1. As1 Be1 Li3 S1 (#129): DFT-r2SCAN D_calc 2.61 g cm⁻³, energy above the convex hull of competing phases 47 meV per atom, crystal binding energy relative to isolated atoms 3.39 eV atom⁻¹
2. Hg3 Mo3 Se4 Te2 (#150), non-spin-polarized: r2SCAN+rVV10 D_calc 8.46 g cm⁻³, crystal binding energy relative to isolated atoms 3.43 eV atom⁻¹
3. Ni3O4 (Cmmm): DFT-r2SCAN average volume per atom 9.8 Å³/atom
4. Hf3N (P63/mmc): DFT-r2SCAN E_form -0.97 eV atom⁻¹
5. Ge1 O4 Zr1 (#113): DFT-PBE E_form -2.39 eV atom⁻¹
6. Cl1 Ge2 In1 S1 (#156): DFT-HSE06 calculated electronic band gap 1.19 eV
7. Ir1 Li1 O8 S2 (#12): DFT-r2SCAN (remark: without LO-TO splitting) highest-frequency Γ mode without LO–TO splitting 1322 1/cm
8. As1 Cs8 F21 Hf4 (#6): DFT-r2SCAN E_form -3.47 eV atom⁻¹